Calculated properties

crystal & system & method & remark & result \\
\hline
bare cubic TaN(100), distorted & reaction MoO2Cl2 → MoO2Cl* + Cl* at a full inhibitor layer of pyridine (bound by pyridine → C5H4N* + ½ H2; 5.2 per nm²), 1.54 nm² cell & r²SCAN+rVV10 & the ideal slab's distortion is peculiar to this cell; the reference layer relaxed to a lower form & reacting Mo-Cl distance at the transition state 2.66 Å; reacting Cl-Ta distance at the transition state 2.64 Å \\
disordered RuO2 layer on Ru(0001), with 3.8 OH per nm² (a model of ruthenium's native oxide) & reaction MoCl5 → MoCl4* + Cl* at a full inhibitor layer of acetylacetone (enol) (bound by Hacac + OH* → C5H7O2* + H2O; 2.5 per nm²), 1.57 nm² cell & r²SCAN+rVV10 & one patch of a glass that a learned potential made & reacting Mo-Cl distance at the transition state 3.12 Å; reacting Cl-Ru distance at the transition state 2.37 Å \\
bare W(110) & reaction MoCl5 → MoCl4* + Cl* at a full inhibitor layer of (3-aminopropyl)triethoxysilane (bound by APTES → SiC7H18NO2* + C2H5O*; 1.3 per nm²), less one molecule per cell,, 1.48 nm² cell & r²SCAN+rVV10 & - & reacting Mo-Cl distance at the transition state 2.90 Å; reacting Mo-W distance at the transition state 2.71 Å; reacting Cl-W distance at the transition state 2.47 Å \\
clean TiN(100) & reaction MoCl5 → MoCl4* + Cl* at a full inhibitor layer of phenol (bound by phenol → C6H5O* + ½ H2; 5.6 per nm²), less one molecule per cell,, 1.78 nm² supercell & r²SCAN+rVV10 & - & reacting Mo-Cl distance at the transition state 2.63 Å; reacting Mo-N distance at the transition state 2.91 Å; reacting Cl-Ti distance at the transition state 3.29 Å \\
bare Ir(111) & reaction MoO2Cl2 → MoO2Cl* + Cl* at a full inhibitor layer of (dimethylamino)trimethylsilane (bound by SiMe3(NMe2) → SiC5H14N* + ½ H2; 1.9 per nm²), less one molecule per cell,, 1.59 nm² cell & r²SCAN+rVV10 & - & reacting Mo-Cl distance at the transition state 3.58 Å; reacting Mo-Ir distance at the transition state 2.44 Å; reacting Cl-Ir distance at the transition state 2.37 Å \\
bare platinum(111) & reaction MoO2Cl2 → MoO2Cl* + Cl* at a full inhibitor layer of pyridine (bound by pyridine → C5H4N* + ½ H2; 4.2 per nm²), less one molecule per cell,, 1.67 nm² supercell & r²SCAN+rVV10 & - & reacting Mo-Cl distance at the transition state 2.56 Å; reacting Mo-Pt distance at the transition state 2.53 Å; reacting Cl-Pt distance at the transition state 3.44 Å \\